Calculated properties

1. orthorhombic HgZn2Se3 (Imm2): r2SCAN density 6.36 g/cm³, energy above competing phases 11 meV/atom, cohesive energy 2.47 eV/atom
2. monoclinic OsPTe (P2_1/c): r2SCAN+rVV10 magnetic moment 0.00 μB/atom